First-principles data

cubic LaScO3
functional: SevenNet-0 (machine-learned potential)
relative total energy (I4/mcm phase taken as zero): 142.0 meV/atom

cubic SrHfO3
functional: DFT-PBEsol
remark: doubtful: it includes the strain energy of another functional's geometry
relative total energy (I4/mcm phase taken as zero): 21.60 meV/atom

rhombohedral LaAlO3 in R-3c
functional: PET-OMat-S (machine-learned potential)
relative total energy (I4/mcm phase taken as zero): -0.43 meV/atom